Calculated properties

[PBEsol (partly with r²SCAN force constants) + T-matrix and Boltzmann transport] zinc-blende GaSb, substitutional phosphorus on the gallium site, neutral, 1e20 defects/cm³ (remark: the same calculation in r2SCAN missed its lab check; rough, as its electronic state depends on the k-points; the host's gap nearly or wholly closes in this functional; the force constants are rough): lattice thermal conductivity at 300 K (with only the defect's mass change) = 27.7 W/(m K), lattice thermal conductivity at 300 K (with only the defect's force-constant change) = 11.2 W/(m K)
[PBEsol ΔSCF on r²SCAN+rVV10 geometries] bare Ru(0001) surface, W atom (in Cl3OW; bonded to O and 3 Cl, and to 2 Ru of the surface) of reacted WOCl4 (split into Cl3OW (on Ru) and Cl (on Ru)), coverage 0.99 per nm² (remark: its lab check passed, but had no case like this; its calibration, in a metal, may not carry over; other products may be lower; less sure for a transition metal in a compound): core-level W 4f7/2 binding energy (from the Fermi level, calibrated to one measured line) = 32.57 eV
[binary-encounter-Bethe (BEB) theory on Hartree-Fock orbitals with an ωB97M-V threshold] gaseous TiCl4(CO), name: carbonyltetrachlorotitanium (remark: not checked against measurements; Hartree-Fock's electronic state may differ from DFT's): total electron-impact ionization cross section at 100 eV = 16.7 Å², total electron-impact ionization cross section at 200 eV = 13.4 Å², total electron-impact ionization cross section at 500 eV = 7.90 Å², total electron-impact ionization cross section at 1000 eV = 4.80 Å²
[transition-state theory on r²SCAN+rVV10] wurtzite CoO(0001) with 5.7 bridging OH per nm² (a model of native cobalt oxide), reaction OH* + H2 → H* + H2O, 1.40 nm² cell, gas at 10 Pa (remark: this method missed its lab check on barriers; with estimated vibrations): log10 of the net rate per site in s⁻¹, ignoring competing reactions (150 °C) = -10.0, log10 of the net rate per site in s⁻¹, ignoring competing reactions (250 °C) = -6.9, log10 of the net rate per site in s⁻¹, ignoring competing reactions (350 °C) = -4.9, log10 of the net rate per site in s⁻¹, ignoring competing reactions (450 °C) = -3.4